Compound, System, Theory, Remark, Segregation energy relative to a substitutional site in bulk CoSi₂ (negative = favorable segregation) [eV]
Si on a Co site at the Σ5 (310)[001] symmetric tilt grain boundary of CaF2-type CoSi₂, "substituting for Co 1.2 Å from the boundary plane, one antisite atom per 0.89 nm²", DFT-r2SCAN, not checked against measurements, -0.18